We ran HSE06 ΔSCF on r2SCAN+rVV10 geometries on a surface N atom (bonded to 2 H and Si, and to Hf of the adsorbate; donating an H bond to N; level with the adsorbate-free surface's top heavy atom; one of 3 alike) beside the adsorbed product of the step N-H* + HfBr4 → N-HfBr3* + HBr on β-Si3N4(0001) with 6.0 NH2 and 6.0 NH per nm² (coverage 0.67 per nm²) (remark: its lab check passed, but had no case like this; the product may have lower forms) and found that its binding energy E$_{b}$ of the nitrogen 1s level with respect to the vacuum level of the surface without adsorbates (calibrated to one measured line) is 402.24 eV and its binding energy offset of the nitrogen 1s photoemission peak from the substrate's own peak is 1.80 eV.
We ran HSE06 ΔSCF on r2SCAN+rVV10 geometries on an N atom (in NH2; bonded to 2 H, and to O of the surface; accepting an H bond from O, donating an H bond to O) of reacted NH (turned into NH2 (with H from the slab, on O)) on α-cristobalite SiO$_{2}$(101) surface with 4.9 single silanol groups per nm² (coverage 0.61 per nm²) (remark: its lab check passed, but had no case like this; other products may be lower) and found that its binding energy E$_{b}$ of the nitrogen 1s level with respect to the vacuum level of the surface without adsorbates (calibrated to one measured line) is 406.94 eV.
When an N atom (in C2H6N; bonded to 2 C, and to Ti of the surface) of reacted Sn(NMe2)4 (split into C6H18N3Sn (on Ti) and C2H6N (on Ti)) on bare TiN(100) (coverage 0.86 per nm²) is calculated with PBEsol ΔSCF on r2SCAN+rVV10 geometries (remark: its lab check passed, but had no case like this; other products may be lower), the N 1s core-level binding energy relative to E$_{F}$ (calibrated against one experimental peak) is 397.89 eV and the binding energy offset of the nitrogen 1s photoemission peak from the substrate's own peak is 0.45 eV.
We ran r2SCAN ΔSCF on r2SCAN+rVV10 geometries on an N atom (bonded to 2 C and Sn, and to Zn of the surface) of intact adsorbed Sn(NMe2)4 on bare, unpassivated amorphous InGaZnO$_{4}$ (coverage 0.86 per nm²) (remark: its lab check passed, but had no case like this; one small patch, and a learned potential made the glass) and found that its binding energy E$_{b}$ of the nitrogen 1s level with respect to the vacuum level of the surface without adsorbates (calibrated to one measured line) is 404.65 eV.